| Formula | System | Functional | Mixing enthalpy ΔH_mix with respect to BiSbSeTe2 and BiAsSeTe2 in the same 2D structure [meV/atom] |
|---|---|---|---|
| Bi3SbAs2Se3Te6 | two-dimensional crystal | PET-OMAD-S (machine-learned potential) | 6.736 |